{"compound": "VRu3(0001)", "space_group": "P6_3/mmc, #194", "system": "4.2 Å film", "method": "r2SCAN", "N(E) within ~0.2 eV of EF [states/eV per atom]": 1.237}
{"compound": "CuP4", "system": "(010)-oriented film, about 7 Å thick", "method": "HSE06", "N(E) within ~0.2 eV of EF [states/eV per atom]": 0.220}
{"compound": "MnFe2Ge(110)", "space_group": "F-43m, #216", "system": "4.0 Å film", "method": "PBEsol+SOC", "N(E) within ~0.2 eV of EF [states/eV per atom]": 0.818, "largest on-site spin moment [Bohr magnetons]": 2.970, "maximum absolute site-resolved orbital moment m_orb [Bohr magnetons]": 0.054}
{"compound": "Ta2NbP3(10-10)", "space_group": "R32, #155", "system": "4.9 Å film", "method": "HSE06", "N(E) within ~0.2 eV of EF [states/eV per atom]": 0.432}
{"compound": "Nb2WS4Se2", "space_group": "Cm, #8", "method": "BEEF-vdW", "N(E) within ~0.2 eV of EF [states/eV per atom]": 0.687}
{"compound": "WPd3(100)", "space_group": "Pmmn, #59", "system": "9.0 Å film", "method": "MS-PBEl", "N(E) within ~0.2 eV of EF [states/eV per atom]": 0.814}
{"compound": "Y6PdCu5(010)", "space_group": "Cmmm, #65", "system": "7.3 Å film", "method": "r2SCAN", "N(E) within ~0.2 eV of EF [states/eV per atom]": 0.822}
{"compound": "IrCo", "space_group": "I41/amd", "method": "PBEsol+SOC", "N(E) within ~0.2 eV of EF [states/eV per atom]": 1.260, "largest on-site spin moment [Bohr magnetons]": 0.808, "maximum absolute site-resolved orbital moment m_orb [Bohr magnetons]": 0.046}
{"compound": "HfNiGe(10-10)", "space_group": "P6_3mc, #186", "system": "10.5 Å film", "method": "BEEF-vdW", "N(E) within ~0.2 eV of EF [states/eV per atom]": 0.636}
{"compound": "BaIrNiAs2(100)", "space_group": "I-4m2, #119", "system": "8.0 Å film", "method": "rev-vdW-DF2", "N(E) within ~0.2 eV of EF [states/eV per atom]": 0.576}
{"compound": "YbHg2", "space_group": "P6/mmm, #191", "method": "HSE06", "N(E) within ~0.2 eV of EF [states/eV per atom]": 0.400, "average vF [10⁵ m/s]": 6.593}
{"compound": "Rh2CuAl", "space_group": "Fm-3m", "system": "(110) surface, 8.3 Å film", "method": "HSE06", "N(E) within ~0.2 eV of EF [states/eV per atom]": 0.439}